Simulation summary

A (100)-oriented surface of SrNi2P2 (I4/mmm) (film thickness 15.6 Å) was studied in PBEsol, where its work function equals 3.8 eV.